Zn2GaNO2 (Cmc21) was studied in r²SCAN, where its lattice constant a equals 9.606 Å, its lattice constant b equals 5.590 Å, its lattice constant c equals 5.230 Å, its density equals 5.830 g/cm³ and its mean distance to the nearest neighbour equals 1.919 Å. La8AgAuAl2 (I4/mmm) was studied in PBEsol, where its calculated band gap equals 0.00 eV. Within r²SCAN, K2BaSrI6 (R3) (biaxially strained by -1% in the (0001) plane) is found to have a lowest optical phonon at the zone centre (negative if imaginary) of 26.52 cm⁻¹, a mean electronic relative permittivity of 2.913, a long-wavelength refractive index (mean over directions) of 1.707 and a birefringence (extraordinary less ordinary index) of 0.003. Within LDA, InSiCN (P3m1) is found to have a bulk modulus of 184 GPa.